DFT results

r²SCAN + spin-orbit coupling run on NdZnSbO in P4/nmm, no. 129, p-type transport (remark: The undoped crystal's own electrons and holes change the coefficient by 10 μV/K or more up to 10¹⁸ per cm³ at 300 K, up to 10¹⁹ at 600 K and up to 10²⁰ at 900 K, and the second set's often at heavier doping and lower temperature too. Those values, of which some even have their sign reversed, hang on the gap, and on giving electrons and holes the same relaxation time. r2SCAN usually makes a gap too narrow. In the DFT code and without spin-orbit coupling, HSE06 gives these bands a gap of 0.83 eV) finished: maximum power factor divided by relaxation time at 300 K = 12 ×10¹⁰ W/(m K² s), maximum power factor divided by relaxation time at 600 K = 37 ×10¹⁰ W/(m K² s), maximum power factor divided by relaxation time at 900 K = 63 ×10¹⁰ W/(m K² s)
r²SCAN+rVV10 run on Sn4TeS3 in Pm, no. 6, absolute temperature 300 K finished: median mean free path of heat carriers = 8.5 nm, median group velocity of heat-carrying phonons = 1.4 km/s, median τ_ph (heat carriers) = 6.4 ps
r²SCAN run on PbAlIO6 in P312, no. 149, absolute temperature 300 K finished: cubic anharmonic force as a percentage of the harmonic force at classical thermal displacements = 12, % of heat-carrying phonon scattering from 4ph processes = 11, percentage contribution of tunneling to thermal conductivity = 3
r²SCAN and r²SCAN+rVV10 run on ScInTe3 in Cmc2_1, no. 36 finished: high-frequency dielectric constant = 9.65, phonon contribution to the static permittivity = 5.32, refractive index = 3.11, Δn = 0.615, normal-incidence reflectivity from ε_∞ = 0.263, electronic polarizability volume = 29.3 Å³ per formula unit
r²SCAN + spin-orbit coupling run on WN2 (tungsten dinitride) in Fd-3m, no. 227 (remark: The undoped crystal's own electrons and holes change the coefficient by 10 μV/K or more up to 10¹⁸ per cm³ at 900 K, and the second set's often at heavier doping and lower temperature too. Those values hang on the gap, and on giving electrons and holes the same relaxation time. r2SCAN usually makes a gap too narrow. HSE06 gives these bands a gap of 1.36 eV) finished: intrinsic Seebeck coefficient at 600 K = -197 μV/K, intrinsic Seebeck coefficient at 900 K = -138 μV/K
r²SCAN run on SrRh2(P2O7)2 in P-1, no. 2 finished: calculated minimum direct band gap = 1.92 eV
HSE06 + spin-orbit coupling run on La3Ga3Al2SnO14 in P321, no. 150, electron carriers finished: thermopower S with 1e+18 carriers/cm³ at 300 K = -383 μV/K, thermopower S with 1e+19 carriers/cm³ at 300 K = -195 μV/K, thermopower S with 1e+20 carriers/cm³ at 300 K = -62 μV/K
r²SCAN+U run on FeOF (iron(III) oxyfluoride) in Pnma, no. 62, absolute temperature 300 K finished: intragrain lattice thermal conductivity along a for a grain size of 100 nm = 4.0 W/m-K, κ_L along b in a single 100 nm grain = 8.7 W/m-K, c-axis lattice thermal conductivity of a single 100 nm grain = 4.1 W/m-K